crystal; system; theory; remark; result
C6H6(ads) layer on Mo2N(001) (β phase, Mo/N-term.); 1.08 nm² cell; optB88-vdW//rev-vdW-DF2; "not checked against measurements; at best metastable in rev-vdW-DF2; a forced packing, past saturation"; mean adsorption energy per adsorbate (negative if bound) (3.7 per nm²) -0.64 eV
an adlayer of C6H6 on Al-terminated Al3Ti(110); 1.87 nm² cell; rev-vdW-DF2; "not checked against measurements; a forced packing, past saturation"; mean adsorption energy per adsorbate (negative if bound) (3.2 per nm²) 0.25 eV
overlayer of CH3 on Si-terminated NiSi2(111); 1.15 nm² cell; rev-vdW-DF2; "not checked against measurements; may be far too high, as forms that rebuild the surface were set aside"; mean adsorption energy per adsorbate (negative if bound) (10.4 per nm²) -1.99 eV
AlCl adsorbed on Al/Ni-terminated NiAl(110); 0.94 nm² cell; RPBE//rev-vdW-DF2; "not checked against measurements; a forced packing, past saturation"; mean adsorption energy per adsorbate (negative if bound) (12.8 per nm²) -0.80 eV
molecularly adsorbed 1,3-cyclohexadiene on Ir (211); 1.09 nm² cell, chd: 1,3-cyclohexadiene; optB88-vdW//rev-vdW-DF2; not checked against measurements; "mean adsorption energy per adsorbate (negative if bound) (0.9 per nm²) -3.31 eV; mean adsorption energy per adsorbate (negative if bound) (1.8 per nm²) -3.25 eV; mean adsorption energy per adsorbate (negative if bound) (2.7 per nm²) -2.71 eV"
CH3 adlayer/HfSi(210) (Si-terminated, b < c < a); 1.07 nm² cell; r²SCAN+rVV10//rev-vdW-DF2; not checked against measurements; "mean adsorption energy per adsorbate (negative if bound) (10.3 per nm²) -1.53 eV; mean adsorption energy per adsorbate (negative if bound) (11.2 per nm²) -1.47 eV"
overlayer of CH3 on Si-terminated CoSi2(111); 1.12 nm² cell; rev-vdW-DF2; "not checked against measurements; lies above a mixture of thinner and denser layers in rev-vdW-DF2"; mean adsorption energy per adsorbate (negative if bound) (3.6 per nm²) -2.36 eV
layer of NO adsorbed on the molybdenum/silicon-terminated (110) face of tetragonal-phase MoSi2; 1.25 nm² cell; rev-vdW-DF2; "not checked against measurements; the surface itself rearranges"; mean adsorption energy per adsorbate (negative if bound) (12.0 per nm²) -1.73 eV
an adlayer of CH3 on Ru(10-15); 1.35 nm² cell; optB88-vdW//rev-vdW-DF2; -; "mean adsorption energy per adsorbate (negative if bound) (0.7 per nm²) -2.55 eV; mean adsorption energy per adsorbate (negative if bound) (3.0 per nm²) -2.48 eV; mean adsorption energy per adsorbate (negative if bound) (4.4 per nm²) -2.32 eV; mean adsorption energy per adsorbate (negative if bound) (5.9 per nm²) -2.25 eV; mean adsorption energy per adsorbate (negative if bound) (7.4 per nm²) -2.19 eV; mean adsorption energy per adsorbate (negative if bound) (8.9 per nm²) -2.08 eV"
adlayer of cod on Al/Ir-terminated IrAl(110); 1.02 nm² cell, cod: 1,5-cyclooctadiene; rev-vdW-DF2; not checked against measurements; "mean adsorption energy per adsorbate (negative if bound) (1.0 per nm²) -1.85 eV; mean adsorption energy per adsorbate (negative if bound) (2.0 per nm²) -1.51 eV; mean adsorption energy per adsorbate (negative if bound) (2.9 per nm²) -1.34 eV"
NO adsorbed on Al/Rh-terminated RhAl(110); 1.01 nm² cell; optB88-vdW//rev-vdW-DF2; "not checked against measurements; at best metastable in rev-vdW-DF2; lies above a mixture of thinner and denser layers in rev-vdW-DF2"; mean adsorption energy per adsorbate (negative if bound) (12.9 per nm²) -1.31 eV
AlF/Mo(321); 1.11 nm² cell; r²SCAN+rVV10//rev-vdW-DF2; not checked against measurements; "mean adsorption energy per adsorbate (negative if bound) (0.9 per nm²) -3.59 eV; mean adsorption energy per adsorbate (negative if bound) (5.4 per nm²) -3.85 eV; mean adsorption energy per adsorbate (negative if bound) (10.8 per nm²) -3.75 eV; mean adsorption energy per adsorbate (negative if bound) (12.6 per nm²) -3.62 eV; mean adsorption energy per adsorbate (negative if bound) (14.4 per nm²) -3.55 eV; mean adsorption energy per adsorbate (negative if bound) (16.2 per nm²) -3.52 eV"
CO adsorbed on N/Ti-terminated TiN(100); 1.07 nm² cell; optB88-vdW//rev-vdW-DF2; "not checked against measurements; the surface itself rearranges; a forced packing, past saturation"; mean adsorption energy per adsorbate (negative if bound) (14.9 per nm²) -0.29 eV
an adlayer of vtms on Al-terminated θ-CuAl2(001); 1.46 nm² cell, vtms: vinyltrimethylsilane, SiC5H12; rev-vdW-DF2; "not checked against measurements; the surface itself rearranges; a forced packing, past saturation"; "mean adsorption energy per adsorbate (negative if bound) (3.4 per nm²) -1.06 eV; mean adsorption energy per adsorbate (negative if bound) (4.1 per nm²) -0.47 eV; mean adsorption energy per adsorbate (negative if bound) (5.5 per nm²) 1.96 eV"
adlayer of COD on Cu(111); 1.41 nm² cell, cod: 1,5-cyclooctadiene; RPBE//rev-vdW-DF2; not checked against measurements; mean adsorption energy per adsorbate (negative if bound) (0.7 per nm²) 0.44 eV
overlayer of CO on Si-terminated Mo3Si(110); 1.35 nm² cell; RPBE//rev-vdW-DF2; "not checked against measurements; lies above a mixture of thinner and denser layers in rev-vdW-DF2"; "mean adsorption energy per adsorbate (negative if bound) (6.7 per nm²) -1.07 eV; mean adsorption energy per adsorbate (negative if bound) (7.4 per nm²) -0.95 eV; mean adsorption energy per adsorbate (negative if bound) (8.9 per nm²) -0.77 eV"